Simulation summary

Na2V2Br5Cl in Amm2 | DFT (r2SCAN) (remark: not the ground state; doubtful: two programs disagree under PBEsol) | magnetic moment 0.60 μB per atom
ZnVCaF6 in P312, +3.6% biaxial strain in the (0001) plane | LDA+U | magnetic moment 0.33 μB per atom
Zr4CoAg in P4/mmm | WC | magnetic moment 0.12 μB per atom
Ga3Ni3Co3ZrHf2 in Imm2 | DFT-PBEsol | magnetic moment 0.05 μB per atom
Al2PdIr2FeTi2 in P-4m2, -2% biaxial strain in the (001) plane | HSE12s | magnetic moment 0.28 μB per atom
MoVSSe3 in P3m1 | DFT (LDA) | magnetic moment 0.13 μB per atom
PbCo2Mn in Fm-3m | DFT (LDA) | magnetic moment 1.26 μB per atom
Au4MnCu in P2/m | r²SCAN+rVV10 | magnetic moment 0.74 μB per atom